First-principles data

monoclinic FeCdF$_4$ (P2/c), start: HSE06
functional: G0W0@HSE06
E$_g$ (G0W0/HSE06): 3.94 eV
minimum direct quasiparticle gap within a single spin channel (G_0W_0, HSE06 starting point): 4.03 eV
spin splitting of the conduction band edge (HSE06+G0W0): 0.00 eV
VBM spin splitting (G0W0, HSE06 starting point): 0.00 eV

rhombohedral Co$_2$F$_3$ (R-3c), start: HSE06
functional: G0W0@HSE06
E$_g$ (G0W0/HSE06): 3.12 eV
minimum direct quasiparticle gap within a single spin channel (G_0W_0, HSE06 starting point): 3.41 eV
spin splitting of the conduction band edge (HSE06+G0W0): 0.00 eV
VBM spin splitting (G0W0, HSE06 starting point): 0.00 eV

rhombohedral MnNiS$_2$ (R-3m), start: HSE06
functional: G0W0@HSE06
E$_g$ (G0W0/HSE06): 2.11 eV
minimum direct quasiparticle gap within a single spin channel (G_0W_0, HSE06 starting point): 2.69 eV
spin splitting of the conduction band edge (HSE06+G0W0): 0.82 eV
VBM spin splitting (G0W0, HSE06 starting point): 0.25 eV

cubic perovskite NiAgF$_3$, start: HSE06
functional: G0W0@HSE06
E$_g$ (G0W0/HSE06): 4.86 eV
minimum direct quasiparticle gap within a single spin channel (G_0W_0, HSE06 starting point): 4.88 eV
spin splitting of the conduction band edge (HSE06+G0W0): 0.00 eV
VBM spin splitting (G0W0, HSE06 starting point): 0.00 eV

rhombohedral CrNiO$_3$ (R-3), start: HSE06
functional: G0W0@HSE06
E$_g$ (G0W0/HSE06): 1.71 eV
minimum direct quasiparticle gap within a single spin channel (G_0W_0, HSE06 starting point): 1.96 eV
spin splitting of the conduction band edge (HSE06+G0W0): 1.18 eV
VBM spin splitting (G0W0, HSE06 starting point): 0.38 eV

tetragonal Mn$_2$Li$_2$O$_3$ (I-4m2), start: HSE06
functional: G0W0@HSE06
E$_g$ (G0W0/HSE06): 3.80 eV
minimum direct quasiparticle gap within a single spin channel (G_0W_0, HSE06 starting point): 4.00 eV
spin splitting of the conduction band edge (HSE06+G0W0): 0.00 eV
VBM spin splitting (G0W0, HSE06 starting point): 0.00 eV

tetragonal spinel V$_2$MnO$_4$ (I4$_1$/amd), start: HSE06
functional: G0W0@HSE06
E$_g$ (G0W0/HSE06): 3.06 eV
minimum direct quasiparticle gap within a single spin channel (G_0W_0, HSE06 starting point): 3.09 eV
spin splitting of the conduction band edge (HSE06+G0W0): 0.13 eV
VBM spin splitting (G0W0, HSE06 starting point): 0.93 eV

trigonal Co$_2$OCl$_2$ (P-3m1), start: HSE06
functional: G0W0@HSE06
E$_g$ (G0W0/HSE06): 4.83 eV
minimum direct quasiparticle gap within a single spin channel (G_0W_0, HSE06 starting point): 5.25 eV
spin splitting of the conduction band edge (HSE06+G0W0): 0.00 eV
VBM spin splitting (G0W0, HSE06 starting point): 0.00 eV

MnGeO4 (I41md), start: HSE06
functional: G0W0@HSE06
E$_g$ (G0W0/HSE06): 2.69 eV
minimum direct quasiparticle gap within a single spin channel (G_0W_0, HSE06 starting point): 3.01 eV
spin splitting of the conduction band edge (HSE06+G0W0): 0.00 eV
VBM spin splitting (G0W0, HSE06 starting point): 0.00 eV

orthorhombic MnLiRbO$_2$ (Amm2), start: HSE06
functional: G0W0@HSE06
E$_g$ (G0W0/HSE06): 2.62 eV
minimum direct quasiparticle gap within a single spin channel (G_0W_0, HSE06 starting point): 3.01 eV
spin splitting of the conduction band edge (HSE06+G0W0): 0.00 eV
VBM spin splitting (G0W0, HSE06 starting point): 0.00 eV

tetragonal MnBeF$_4$ (I4$_1$/a), start: HSE06
functional: G0W0@HSE06
E$_g$ (G0W0/HSE06): 9.23 eV
minimum direct quasiparticle gap within a single spin channel (G_0W_0, HSE06 starting point): 9.45 eV
spin splitting of the conduction band edge (HSE06+G0W0): 0.80 eV
VBM spin splitting (G0W0, HSE06 starting point): 2.39 eV

orthorhombic MnCdOF$_2$ (I2$_1$2$_1$2$_1$), start: HSE06
functional: G0W0@HSE06
E$_g$ (G0W0/HSE06): 3.66 eV
minimum direct quasiparticle gap within a single spin channel (G_0W_0, HSE06 starting point): 3.66 eV
spin splitting of the conduction band edge (HSE06+G0W0): 0.00 eV
VBM spin splitting (G0W0, HSE06 starting point): 0.00 eV

MnAgF₃ (Pm3̄m), start: HSE06
functional: G0W0@HSE06
E$_g$ (G0W0/HSE06): 3.45 eV
minimum direct quasiparticle gap within a single spin channel (G_0W_0, HSE06 starting point): 3.51 eV
spin splitting of the conduction band edge (HSE06+G0W0): 0.00 eV
VBM spin splitting (G0W0, HSE06 starting point): 0.00 eV